DFT results

ScGa17O18(AsO4)6 (space group P1, #1); r²SCANh; average volume per atom: 11.5 Å3/atom